Computed values

When C on O's site next to Mg on Hf's site in HfZrO4 in Pc (polar orthorhombic phase, Hf and Zr in alternate (001) planes, charge +1, spin 1/2, on the O site with 2 Hf and 1 Zr at a mean 2.11 Å, about C1 symmetry, nucleus: Zr with 7 O at 2.10 to 2.30 Å, 2.98 Å from the atom with the most spin) is calculated with HSE06 hybrid DFT (remark: this charge is never the stable one; the isotropic part lacks core polarization), the axial hyperfine parameter b of ⁹¹Zr (defined by A∥ = a + 2b) is -2.01 MHz.